Simulation summary

Formula, Symmetry, Case, Theory, Remark, "ε(+1/-1) − E_VBM,bulk at the core [eV]"
cubic CSi, F-43m, "Al substituting for Si at the Si core of a 30° Shockley partial, Burgers vector 1/6⟨112⟩, line along ⟨110⟩, glide plane (111), core structure: glide set, with its core atoms paired along the line, one defect per 12.3 Å of line", r²SCAN, not checked against measurements, 1.00